La3S4 (I-43d) by anisotropic Eliashberg theory in PBEsol → superconducting critical temperature T$_{c}$ (anisotropic Migdal–Eliashberg) 13.7 K; vs observed: superconducting temperature = 8.1 K (Th3P4 type)
Ba$_{2}$P$_{7}$Br (P2$_{1}$/m) by r²SCAN+rVV10 → bulk modulus 35 GPa
ordered MgTe$_{0.25}$Se$_{0.5}$S$_{0.25}$ (R$\bar{3}$m) by TASK → calculated direct–fundamental bandgap difference (TASK) 1.02 eV
Ag$_{2}$S$_{3}$(001) surface (C2/c) by r2SCAN → surface energy 0.21 J/m^2
ordered ZnGeAs$_{0.5}$P$_{1.5}$ (C2) by r2SCAN → bulk modulus 81 GPa
Zn$_{3}$K$_{2}$SiAs$_{4}$ (C222) by G0W0@r²SCAN (with r²SCAN's spin-orbit coupling added) → calculated E$_{g}$^dir (G0W0+SOC) 1.17 eV, calculated ΔE$_{g}$ (direct minus fundamental, SOC-corrected G0W0) 0.00 eV
Ti4NbC4 (I4/m) by linear response in r²SCAN → electron-phonon coupling constant λ 0.47
MgZn2 (I41/amd) by Meep, on r²SCAN → 248 nm extinction ratio as a wire-grid polarizer 13.2 dB, transmission of the wire grid at 248 nm 47 %
barium hexaboride (BaB$_{6}$) (Pm$\bar{3}$m) by r2SCAN → enthalpy of formation -0.48 eV per atom; vs observed: formation enthalpy = -79.6 kcal/mol (298 K)
Co$_{10}$FeB$_{3}$ (Fm$\bar{3}$m) by r2SCAN → rigidity modulus 85 GPa, Young's modulus of elasticity 226 GPa
Mo$_{2}$TaB$_{2}$(111) surface (P4/mbm) by r2SCAN → surface energy 2.97 J/m^2
Ga$_{2}$Pt$_{5}$Fe(311) surface (Cmmm) by r2SCAN → surface energy 1.72 J/m^2